Simulation summary

Calculations on Mn2Fe3Co2Ni3 (P4/mmm) with PBEsol+DMFT yield a long-time d-shell moment in the paramagnet (maximum over sites) of 1.982 μB and a maximum short-time (τ = 0) d-shell moment of 2.458 μB.